Relaxed structures from a DFT study of Ni substituting for Al at the coincidence interface of NiAl(110) with N-terminated wurtzite AlN(000-1)

They can include metastable forms and reference structures, such as a clean host or a free molecule. Learned potentials proposed many of the starting structures, and made any amorphous part.

A slab (Al97N44Ni55, net moment 6.8 μB), relaxed in r2SCAN with the first 38 atoms held:
196
Lattice="0 8.0993 0 -11.4542 0 0 0 0 35.66" pbc="T T F"
N -9.78 0.406 13.835
N -4.585 1.871 13.835
N -7.696 2.583 13.781
N -10.831 3.317 13.76
N -2.509 4.079 13.802
N -5.62 4.825 13.829
N -8.712 5.543 13.826
N -0.382 6.274 13.809
N -3.549 7.023 13.772
N -6.683 7.758 13.758
N -1.451 1.138 13.863
Al -2.155 5.847 14.304
Al -3.206 0.655 14.429
Al -6.334 1.389 14.372
Al -9.443 2.183 14.405
Al -10.458 5.036 14.375
Al -5.301 6.611 14.374
Al -1.115 2.923 14.454
Al -4.247 3.633 14.496
Al -7.349 4.309 14.469
Al -8.4 7.311 14.474
Al -0.059 8.02 14.504
Ni -9.267 3.592 16.743
Ni -6.362 7.704 16.664
Ni -3.523 7.71 16.779
Al -7.821 1.606 16.923
Al -4.938 1.633 16.898
Al -2.098 1.623 16.938
Ni -6.432 3.643 16.889
Ni -0.684 3.629 16.87
Ni -3.584 3.658 16.941
Ni -9.199 7.661 16.92
Al -10.706 1.596 16.952
Al -10.674 5.668 17.004
Al -7.819 5.661 16.959
Al -4.978 5.652 16.973
Al -2.094 5.662 17.019
Ni -0.631 7.693 16.954
N -6.326 1.444 6.546
N -4.243 3.665 6.541
N -10.491 5.133 6.515
N -0.078 8.073 6.5
N -3.202 0.723 6.624
N -9.449 2.194 6.629
N -1.124 2.918 6.631
N -7.367 4.394 6.619
N -2.156 5.873 6.64
N -5.283 6.605 6.552
N -8.406 7.347 6.626
Al -9.85 0.407 6.948
Al -1.403 1.105 6.947
Al -4.621 1.937 6.921
Al -5.57 4.859 6.919
Al -0.35 6.331 6.904
Al -6.606 7.796 6.928
Al -7.655 2.588 6.962
Al -10.818 3.434 6.965
Al -2.547 4.087 6.974
Al -8.801 5.559 6.952
Al -3.589 7.039 6.977
N -9.772 0.4 8.893
N -1.465 1.147 8.892
N -4.56 1.859 8.895
N -7.714 2.622 8.901
N -10.828 3.327 8.91
N -2.481 4.087 8.912
N -5.63 4.804 8.892
N -8.729 5.556 8.896
N -0.418 6.29 8.902
N -3.518 7.028 8.921
N -6.675 7.759 8.904
Al -3.197 0.696 9.441
Al -6.317 1.422 9.38
Al -9.447 2.153 9.433
Al -1.122 2.892 9.439
Al -4.247 3.627 9.395
Al -7.361 4.376 9.435
Al -10.489 5.109 9.389
Al -2.142 5.844 9.442
Al -5.292 6.57 9.38
Al -8.406 7.315 9.431
Al -0.08 8.052 9.394
N -6.322 1.446 11.326
N -9.449 2.172 11.346
N -4.25 3.654 11.337
N -10.48 5.123 11.338
N -5.29 6.594 11.326
N -8.425 7.332 11.349
N -0.082 8.081 11.344
N -3.198 0.718 11.366
N -1.13 2.911 11.353
N -7.366 4.388 11.355
N -2.156 5.861 11.37
Al -6.671 7.782 11.837
Al -9.792 0.419 11.903
Al -1.453 1.159 11.92
Al -4.584 1.901 11.886
Al -7.701 2.623 11.862
Al -10.831 3.359 11.854
Al -2.51 4.093 11.883
Al -5.62 4.838 11.889
Al -8.735 5.573 11.894
Al -0.396 6.315 11.871
Al -3.549 7.051 11.851
Al -10.671 3.627 18.893
Al -7.84 3.626 18.89
Al -4.979 3.639 18.932
Al -2.098 3.64 18.928
Al -10.67 7.684 18.94
Al -7.79 7.686 18.892
Al -4.975 7.698 18.853
Al -2.121 7.695 18.912
Ni -9.24 1.585 18.952
Ni -6.389 1.629 18.954
Ni -3.548 1.632 18.979
Ni -0.672 1.608 18.978
Ni -6.402 5.647 18.998
Ni -9.224 5.659 18.991
Ni -3.559 5.671 18.972
Ni -0.653 5.665 18.974
Ni -9.249 3.634 20.927
Ni -0.657 3.636 20.939
Ni -6.388 7.687 20.924
Ni -3.546 7.694 20.932
Al -10.678 1.612 20.968
Al -7.823 1.609 20.97
Al -4.971 1.613 20.97
Al -2.099 1.614 20.978
Ni -6.404 3.637 20.969
Ni -3.536 3.639 20.973
Al -10.683 5.66 20.977
Al -7.824 5.662 20.989
Al -4.962 5.666 20.98
Al -2.098 5.665 20.976
Ni -9.24 7.684 20.971
Ni -0.667 7.691 20.962
Ni -9.254 1.603 22.992
Ni -6.398 1.623 22.983
Ni -3.547 1.616 22.981
Ni -0.642 1.604 22.99
Al -10.674 3.638 22.987
Al -7.842 3.635 22.991
Al -4.977 3.637 22.998
Al -2.075 3.638 22.985
Ni -6.391 5.648 22.981
Ni -9.263 5.675 22.996
Ni -3.531 5.654 22.992
Ni -0.655 5.673 23.001
Al -10.675 7.688 22.998
Al -7.811 7.69 22.999
Al -4.978 7.687 22.989
Al -2.108 7.687 22.984
Al -10.662 1.645 25.039
Al -7.82 1.608 25.002
Al -4.993 1.616 25.019
Al -2.112 1.607 24.951
Ni -9.223 3.647 25.047
Ni -3.531 3.638 24.986
Ni -0.635 3.63 25.029
Al -10.695 5.632 25.034
Al -7.81 5.672 24.975
Al -4.974 5.666 25.004
Al -2.093 5.672 24.998
Ni -3.57 7.69 25.02
Ni -0.629 7.694 25.014
Ni -6.447 3.64 25.051
Ni -9.243 7.686 25.055
Ni -6.412 7.693 25.077
Ni -0.729 1.609 26.924
Ni -9.223 5.693 26.899
Ni -9.224 1.557 26.971
Ni -3.507 1.6 26.968
Ni -6.456 1.654 27.044
Al -4.934 3.64 26.97
Al -2.096 3.655 26.969
Ni -6.408 5.647 26.979
Ni -3.541 5.698 27.001
Ni -0.666 5.672 27.036
Al -2.091 7.683 26.974
Ni -10.623 3.609 27.096
Al -10.633 7.678 27.112
Al -5.03 7.71 27.109
Al -7.825 7.672 27.202
Al -7.985 3.611 27.252
Al -10.779 1.799 28.821
Ni -6.184 3.689 28.874
Ni -3.496 3.674 28.915
Ni -0.824 3.683 28.891
Al -10.524 5.404 28.888
Ni -7.913 5.466 28.856
Ni -3.472 7.71 28.903
Ni -0.747 7.727 28.889
Al -4.917 1.635 29.022
Al -4.991 5.725 29.06
Al -2.114 5.705 29.147
Al -2.119 1.635 29.155

A slab (Al97N44Ni55, net moment 6.8 μB), relaxed in r2SCAN with the first 38 atoms held:
196
Lattice="0 8.0993 0 -11.4542 0 0 0 0 35.66" pbc="T T F"
N -9.78 0.406 13.835
N -4.585 1.871 13.835
N -7.696 2.583 13.781
N -10.831 3.317 13.76
N -2.509 4.079 13.802
N -5.62 4.825 13.829
N -8.712 5.543 13.826
N -0.382 6.274 13.809
N -3.549 7.023 13.772
N -6.683 7.758 13.758
N -1.451 1.138 13.863
Al -2.155 5.847 14.304
Al -3.206 0.655 14.429
Al -6.334 1.389 14.372
Al -9.443 2.183 14.405
Al -10.458 5.036 14.375
Al -5.301 6.611 14.374
Al -1.115 2.923 14.454
Al -4.247 3.633 14.496
Al -7.349 4.309 14.469
Al -8.4 7.311 14.474
Al -0.059 8.02 14.504
Ni -9.267 3.592 16.743
Ni -6.362 7.704 16.664
Ni -3.523 7.71 16.779
Al -7.821 1.606 16.923
Al -4.938 1.633 16.898
Al -2.098 1.623 16.938
Ni -6.432 3.643 16.889
Ni -0.684 3.629 16.87
Ni -3.584 3.658 16.941
Ni -9.199 7.661 16.92
Al -10.706 1.596 16.952
Al -10.674 5.668 17.004
Al -7.819 5.661 16.959
Al -4.978 5.652 16.973
Al -2.094 5.662 17.019
Ni -0.631 7.693 16.954
N -6.326 1.444 6.546
N -4.243 3.665 6.541
N -10.491 5.133 6.515
N -0.078 8.073 6.5
N -3.202 0.722 6.624
N -9.449 2.194 6.629
N -1.124 2.918 6.631
N -7.366 4.394 6.619
N -2.156 5.873 6.64
N -5.283 6.605 6.552
N -8.406 7.347 6.626
Al -9.85 0.407 6.948
Al -1.402 1.105 6.947
Al -4.621 1.936 6.921
Al -5.57 4.859 6.919
Al -0.35 6.331 6.904
Al -6.606 7.796 6.928
Al -7.655 2.588 6.962
Al -10.818 3.434 6.965
Al -2.547 4.087 6.974
Al -8.801 5.559 6.953
Al -3.589 7.039 6.977
N -9.772 0.4 8.892
N -1.465 1.147 8.892
N -4.56 1.859 8.895
N -7.714 2.622 8.902
N -10.828 3.327 8.91
N -2.481 4.087 8.912
N -5.63 4.804 8.892
N -8.729 5.556 8.896
N -0.418 6.29 8.902
N -3.518 7.028 8.92
N -6.675 7.759 8.903
Al -3.197 0.696 9.441
Al -6.317 1.422 9.38
Al -9.447 2.153 9.433
Al -1.122 2.892 9.439
Al -4.247 3.627 9.395
Al -7.361 4.376 9.435
Al -10.489 5.109 9.389
Al -2.142 5.844 9.442
Al -5.292 6.57 9.38
Al -8.406 7.314 9.431
Al -0.08 8.052 9.394
N -6.322 1.446 11.326
N -9.449 2.172 11.346
N -4.25 3.654 11.337
N -10.48 5.123 11.338
N -5.29 6.594 11.326
N -8.425 7.332 11.349
N -0.082 8.081 11.344
N -3.198 0.718 11.366
N -1.13 2.911 11.353
N -7.366 4.388 11.355
N -2.156 5.861 11.37
Al -6.671 7.782 11.837
Al -9.792 0.419 11.903
Al -1.453 1.158 11.92
Al -4.584 1.901 11.886
Al -7.701 2.623 11.862
Al -10.831 3.359 11.855
Al -2.51 4.093 11.883
Al -5.62 4.838 11.889
Al -8.735 5.573 11.894
Al -0.396 6.315 11.871
Al -3.549 7.051 11.851
Ni -9.243 1.586 18.944
Ni -6.39 1.629 18.948
Al -10.671 3.628 18.893
Al -7.843 3.628 18.89
Al -4.979 3.64 18.93
Al -2.095 3.641 18.925
Al -10.671 7.684 18.94
Al -7.79 7.686 18.892
Al -4.975 7.698 18.856
Al -2.12 7.694 18.912
Ni -3.545 1.632 18.978
Ni -0.671 1.609 18.971
Ni -6.405 5.649 19.005
Ni -9.226 5.661 18.998
Ni -3.557 5.671 18.974
Ni -0.651 5.666 18.976
Ni -9.254 3.633 20.934
Ni -0.657 3.637 20.935
Ni -6.392 7.689 20.932
Ni -3.54 7.691 20.937
Al -10.684 1.612 20.962
Al -7.827 1.61 20.957
Al -4.968 1.613 20.959
Al -2.095 1.614 20.976
Ni -6.406 3.639 20.963
Ni -3.53 3.643 20.965
Al -10.682 5.66 20.99
Al -7.832 5.663 21
Al -4.964 5.668 20.981
Al -2.09 5.667 20.984
Ni -9.244 7.687 20.97
Ni -0.668 7.689 20.962
Ni -9.261 1.603 22.972
Ni -6.396 1.622 22.957
Ni -3.542 1.616 22.969
Ni -0.644 1.605 22.994
Al -10.68 3.637 22.992
Al -7.845 3.636 22.982
Al -4.971 3.639 22.976
Al -2.073 3.642 22.983
Ni -6.398 5.648 22.994
Ni -9.272 5.668 23.04
Ni -3.532 5.659 22.987
Ni -0.637 5.669 23.03
Al -10.68 7.687 22.996
Al -7.815 7.687 22.998
Al -4.976 7.688 22.984
Al -2.097 7.686 22.998
Al -2.122 1.612 24.942
Al -10.675 1.62 25.05
Al -7.809 1.615 24.974
Al -4.99 1.618 24.999
Ni -9.241 3.64 25.017
Ni -6.424 3.645 25.006
Ni -3.547 3.645 24.969
Ni -0.627 3.643 25.03
Al -7.815 5.666 25.012
Al -4.981 5.673 25.005
Al -2.109 5.677 24.986
Ni -9.24 7.688 25.013
Ni -3.587 7.694 25.023
Ni -0.608 7.693 25.031
Al -10.668 5.662 25.134
Ni -6.407 7.693 25.065
Ni -9.221 1.601 26.907
Ni -0.766 1.639 26.909
Ni -3.527 1.602 26.962
Ni -6.419 1.655 27.019
Al -4.945 3.654 26.962
Al -2.118 3.658 26.957
Ni -9.135 5.701 27.03
Ni -6.425 5.669 27.029
Ni -3.56 5.706 26.995
Ni -0.748 5.67 27.001
Al -2.085 7.697 26.952
Al -7.918 3.569 27.127
Ni -10.603 3.655 27.108
Ni -10.61 7.699 27.118
Al -7.892 7.741 27.119
Al -5.047 7.709 27.134
Al -10.764 1.641 28.721
Ni -0.796 3.659 28.843
Al -10.687 5.672 28.843
Ni -6.186 3.709 28.89
Ni -3.499 3.659 28.913
Ni -3.453 7.712 28.904
Ni -0.777 7.704 28.86
Al -4.917 1.634 29.022
Al -2.114 1.637 29.143
Al -7.865 5.409 29.051
Al -4.908 5.705 29.096
Al -2.107 5.68 29.162

A slab (Al97N44Ni55, net moment 6.8 μB), relaxed in r2SCAN with the first 38 atoms held:
196
Lattice="0 8.0993 0 -11.4542 0 0 0 0 35.66" pbc="T T F"
N -9.78 0.406 13.835
N -4.585 1.871 13.835
N -7.696 2.583 13.781
N -10.831 3.317 13.76
N -2.509 4.079 13.802
N -5.62 4.825 13.829
N -8.712 5.543 13.826
N -0.382 6.274 13.809
N -3.549 7.023 13.772
N -6.683 7.758 13.758
N -1.451 1.138 13.863
Al -2.155 5.847 14.304
Al -3.206 0.655 14.429
Al -6.334 1.389 14.372
Al -9.443 2.183 14.405
Al -10.458 5.036 14.375
Al -5.301 6.611 14.374
Al -1.115 2.923 14.454
Al -4.247 3.633 14.496
Al -7.349 4.309 14.469
Al -8.4 7.311 14.474
Al -0.059 8.02 14.504
Ni -9.267 3.592 16.743
Ni -6.362 7.704 16.664
Ni -3.523 7.71 16.779
Al -7.821 1.606 16.923
Al -4.938 1.633 16.898
Al -2.098 1.623 16.938
Ni -6.432 3.643 16.889
Ni -0.684 3.629 16.87
Ni -3.584 3.658 16.941
Ni -9.199 7.661 16.92
Al -10.706 1.596 16.952
Al -10.674 5.668 17.004
Al -7.819 5.661 16.959
Al -4.978 5.652 16.973
Al -2.094 5.662 17.019
Ni -0.631 7.693 16.954
N -6.326 1.444 6.546
N -4.243 3.665 6.54
N -10.492 5.133 6.516
N -0.078 8.073 6.5
N -3.202 0.723 6.625
N -9.449 2.193 6.63
N -1.124 2.918 6.63
N -7.367 4.394 6.618
N -2.156 5.873 6.64
N -5.283 6.605 6.553
N -8.406 7.347 6.626
Al -9.85 0.406 6.949
Al -1.402 1.105 6.947
Al -4.622 1.937 6.921
Al -5.57 4.858 6.919
Al -0.35 6.332 6.904
Al -6.605 7.797 6.928
Al -7.655 2.588 6.962
Al -10.818 3.434 6.965
Al -2.547 4.087 6.973
Al -8.8 5.558 6.953
Al -3.589 7.039 6.977
N -9.772 0.4 8.893
N -1.465 1.147 8.892
N -4.56 1.859 8.895
N -7.714 2.622 8.901
N -10.828 3.327 8.91
N -2.482 4.088 8.911
N -5.63 4.804 8.892
N -8.729 5.556 8.896
N -0.418 6.29 8.902
N -3.518 7.028 8.921
N -6.675 7.759 8.904
Al -3.197 0.696 9.441
Al -6.317 1.422 9.38
Al -9.447 2.153 9.433
Al -1.122 2.893 9.438
Al -4.246 3.627 9.395
Al -7.361 4.376 9.434
Al -10.489 5.109 9.389
Al -2.142 5.844 9.442
Al -5.292 6.57 9.381
Al -8.406 7.314 9.431
Al -0.08 8.052 9.394
N -6.322 1.446 11.326
N -9.449 2.172 11.346
N -4.25 3.654 11.337
N -10.48 5.123 11.338
N -5.29 6.594 11.326
N -8.425 7.333 11.349
N -0.082 8.081 11.344
N -3.198 0.718 11.366
N -1.13 2.911 11.352
N -7.366 4.388 11.355
N -2.156 5.861 11.37
Al -6.671 7.783 11.837
Al -9.792 0.419 11.903
Al -1.452 1.159 11.92
Al -4.584 1.901 11.886
Al -7.701 2.623 11.862
Al -10.831 3.36 11.854
Al -2.51 4.093 11.882
Al -5.62 4.839 11.889
Al -8.735 5.574 11.894
Al -0.396 6.315 11.872
Al -3.549 7.051 11.851
Ni -9.24 1.586 18.947
Ni -6.387 1.63 18.946
Al -10.672 3.629 18.891
Al -7.838 3.629 18.89
Al -4.979 3.641 18.932
Al -2.099 3.642 18.925
Al -10.67 7.685 18.942
Al -7.79 7.687 18.891
Al -4.974 7.699 18.853
Al -2.12 7.695 18.913
Ni -3.546 1.633 18.976
Ni -0.674 1.609 18.974
Ni -6.401 5.65 19.002
Ni -9.224 5.663 18.997
Ni -3.558 5.673 18.972
Ni -0.653 5.667 18.976
Ni -9.25 3.634 20.918
Ni -0.661 3.638 20.932
Ni -6.386 7.689 20.916
Ni -3.542 7.691 20.933
Al -10.682 1.613 20.959
Al -7.819 1.611 20.96
Al -4.966 1.613 20.965
Al -2.104 1.614 20.979
Ni -6.399 3.64 20.977
Ni -3.534 3.642 20.97
Al -10.682 5.661 20.983
Al -7.823 5.663 20.998
Al -4.962 5.668 20.986
Al -2.099 5.667 20.985
Ni -9.239 7.688 20.98
Ni -0.672 7.69 20.966
Ni -9.256 1.598 22.968
Ni -6.388 1.623 22.97
Ni -3.55 1.62 22.994
Ni -0.651 1.599 22.98
Al -10.679 3.637 22.973
Al -7.843 3.635 22.981
Al -4.972 3.638 22.996
Al -2.072 3.642 22.983
Ni -6.39 5.644 23.006
Ni -9.266 5.674 23.021
Ni -3.538 5.652 23.007
Ni -0.647 5.676 23.01
Al -10.676 7.686 22.999
Al -7.807 7.687 22.994
Al -4.969 7.687 22.979
Al -2.116 7.685 23.002
Al -2.102 1.612 24.946
Al -10.669 1.643 25.015
Al -7.816 1.612 24.973
Al -4.994 1.591 25.049
Ni -9.241 3.635 25.002
Ni -6.43 3.649 25.022
Ni -3.539 3.646 24.974
Ni -0.622 3.638 25.024
Al -7.825 5.669 25.004
Al -4.983 5.701 25.049
Al -2.088 5.679 24.989
Ni -6.4 7.69 25.011
Ni -3.596 7.696 25.048
Ni -0.61 7.69 25.017
Al -10.668 5.631 25.078
Ni -9.24 7.688 25.055
Ni -9.242 1.578 26.934
Ni -3.48 1.61 26.949
Ni -0.708 1.643 26.916
Ni -6.457 1.711 27.001
Al -4.93 3.667 26.954
Al -2.103 3.669 26.954
Ni -6.469 5.644 27.012
Ni -9.169 5.738 27.025
Ni -3.508 5.72 26.983
Ni -0.678 5.691 27.017
Al -2.089 7.708 26.953
Al -7.946 3.583 27.129
Ni -10.597 3.665 27.098
Al -10.619 7.702 27.122
Al -7.715 7.745 27.115
Ni -5.1 7.723 27.162
Al -10.765 1.835 28.814
Al -4.949 1.568 28.89
Ni -6.182 3.729 28.873
Ni -3.514 3.678 28.898
Ni -0.833 3.693 28.871
Al -10.668 5.52 28.949
Ni -3.424 7.731 28.86
Ni -0.743 7.739 28.884
Al -4.953 5.801 28.957
Al -2.116 1.655 29.139
Al -7.887 5.419 29.056
Al -2.11 5.715 29.156

A slab (Al97N44Ni55, net moment 6.8 μB), relaxed in r2SCAN with the first 38 atoms held:
196
Lattice="0 8.0993 0 -11.4542 0 0 0 0 35.66" pbc="T T F"
N -9.78 0.406 13.835
N -4.585 1.871 13.835
N -7.696 2.583 13.781
N -10.831 3.317 13.76
N -2.509 4.079 13.802
N -5.62 4.825 13.829
N -8.712 5.543 13.826
N -0.382 6.274 13.809
N -3.549 7.023 13.772
N -6.683 7.758 13.758
N -1.451 1.138 13.863
Al -2.155 5.847 14.304
Al -3.206 0.655 14.429
Al -6.334 1.389 14.372
Al -9.443 2.183 14.405
Al -10.458 5.036 14.375
Al -5.301 6.611 14.374
Al -1.115 2.923 14.454
Al -4.247 3.633 14.496
Al -7.349 4.309 14.469
Al -8.4 7.311 14.474
Al -0.059 8.02 14.504
Ni -9.267 3.592 16.743
Ni -6.362 7.704 16.664
Ni -3.523 7.71 16.779
Al -7.821 1.606 16.923
Al -4.938 1.633 16.898
Al -2.098 1.623 16.938
Ni -6.432 3.643 16.889
Ni -0.684 3.629 16.87
Ni -3.584 3.658 16.941
Ni -9.199 7.661 16.92
Al -10.706 1.596 16.952
Al -10.674 5.668 17.004
Al -7.819 5.661 16.959
Al -4.978 5.652 16.973
Al -2.094 5.662 17.019
Ni -0.631 7.693 16.954
N -6.326 1.444 6.545
N -4.243 3.665 6.54
N -10.491 5.133 6.515
N -0.078 8.073 6.501
N -3.202 0.723 6.624
N -9.449 2.194 6.629
N -1.124 2.918 6.631
N -7.366 4.394 6.619
N -2.156 5.873 6.639
N -5.283 6.606 6.553
N -8.406 7.347 6.626
Al -9.85 0.407 6.948
Al -1.403 1.105 6.947
Al -4.622 1.937 6.92
Al -5.57 4.858 6.919
Al -0.35 6.331 6.904
Al -6.606 7.797 6.928
Al -7.655 2.587 6.961
Al -10.818 3.434 6.965
Al -2.547 4.087 6.974
Al -8.801 5.559 6.952
Al -3.588 7.039 6.977
N -9.772 0.4 8.892
N -1.465 1.147 8.892
N -4.56 1.859 8.894
N -7.714 2.622 8.901
N -10.828 3.327 8.909
N -2.481 4.087 8.912
N -5.63 4.804 8.892
N -8.729 5.556 8.896
N -0.418 6.29 8.902
N -3.518 7.028 8.921
N -6.675 7.759 8.903
Al -3.197 0.696 9.441
Al -6.317 1.422 9.38
Al -9.447 2.153 9.433
Al -1.121 2.892 9.439
Al -4.247 3.627 9.395
Al -7.361 4.376 9.435
Al -10.489 5.109 9.389
Al -2.142 5.844 9.442
Al -5.292 6.57 9.381
Al -8.406 7.315 9.431
Al -0.08 8.052 9.394
N -6.322 1.446 11.326
N -9.449 2.172 11.346
N -4.25 3.654 11.337
N -10.48 5.123 11.338
N -5.29 6.594 11.326
N -8.425 7.333 11.349
N -0.082 8.081 11.344
N -3.198 0.718 11.366
N -1.13 2.911 11.353
N -7.366 4.388 11.355
N -2.156 5.861 11.37
Al -6.671 7.783 11.837
Al -9.792 0.419 11.903
Al -1.453 1.159 11.92
Al -4.584 1.901 11.886
Al -7.701 2.623 11.862
Al -10.831 3.36 11.855
Al -2.51 4.093 11.882
Al -5.62 4.839 11.889
Al -8.735 5.574 11.894
Al -0.396 6.315 11.871
Al -3.549 7.051 11.851
Ni -9.24 1.585 18.949
Ni -6.39 1.628 18.949
Al -10.669 3.627 18.892
Al -7.84 3.626 18.891
Al -4.981 3.638 18.932
Al -2.097 3.64 18.925
Al -10.67 7.685 18.941
Al -7.79 7.686 18.892
Al -4.975 7.699 18.854
Al -2.12 7.696 18.913
Ni -3.548 1.632 18.983
Ni -0.67 1.608 18.98
Ni -6.403 5.647 18.998
Ni -9.224 5.659 18.991
Ni -3.561 5.671 18.97
Ni -0.65 5.665 18.972
Ni -9.249 3.635 20.929
Ni -0.655 3.635 20.934
Ni -6.39 7.688 20.924
Ni -3.544 7.693 20.935
Al -10.677 1.612 20.97
Al -7.824 1.61 20.968
Al -4.973 1.612 20.971
Al -2.098 1.613 20.982
Ni -6.406 3.641 20.971
Ni -3.535 3.639 20.966
Al -10.678 5.661 20.982
Al -7.827 5.663 20.991
Al -4.967 5.667 20.982
Al -2.096 5.666 20.968
Ni -9.241 7.685 20.971
Ni -0.666 7.691 20.966
Ni -9.253 1.603 22.998
Ni -6.402 1.626 22.986
Ni -3.547 1.614 22.987
Ni -0.641 1.6 23
Al -10.676 3.636 22.983
Al -7.844 3.633 22.99
Al -4.973 3.637 22.986
Al -2.074 3.635 22.979
Ni -6.407 5.649 22.999
Ni -9.257 5.672 23.021
Ni -3.52 5.652 22.971
Ni -0.657 5.672 22.992
Al -10.677 7.687 22.999
Al -7.814 7.691 22.992
Al -4.974 7.687 22.984
Al -2.108 7.688 22.997
Al -7.811 1.577 25.02
Al -5.004 1.617 25.026
Al -2.112 1.601 24.957
Ni -9.225 3.649 25.018
Ni -6.44 3.648 25.016
Ni -3.527 3.629 24.974
Ni -0.639 3.63 25.022
Al -10.694 5.626 25.037
Al -7.824 5.697 25.035
Al -4.949 5.66 24.971
Al -2.101 5.683 24.982
Ni -9.27 7.68 25.024
Ni -6.384 7.671 25.024
Ni -3.595 7.701 25.046
Ni -0.61 7.698 25.032
Al -10.656 1.653 25.058
Ni -0.733 1.628 26.931
Ni -6.345 5.612 26.929
Ni -9.195 1.576 26.976
Ni -3.525 1.6 26.971
Al -4.932 3.641 26.965
Al -2.103 3.666 26.953
Ni -9.254 5.673 26.971
Ni -3.548 5.722 26.985
Ni -0.689 5.692 26.987
Al -2.091 7.7 26.969
Ni -6.47 1.702 27.053
Ni -10.616 3.629 27.092
Al -10.539 7.702 27.142
Ni -7.808 7.667 27.05
Al -7.967 3.613 27.178
Al -5.171 7.728 27.171
Al -10.765 1.82 28.815
Al -7.764 5.832 28.819
Ni -3.481 3.686 28.908
Ni -0.838 3.683 28.873
Ni -6.219 3.801 28.862
Al -10.685 5.504 28.908
Ni -3.489 7.741 28.874
Ni -0.721 7.736 28.868
Al -4.943 1.695 29.014
Al -2.121 1.636 29.137
Al -4.883 5.726 29.099
Al -2.1 5.734 29.141
